Formula	Symmetry	System	Method	Debye temperature (elastic) [K]
Ga3ScO6	R3	on the lattice of Ga3AlO6	PBE	622.0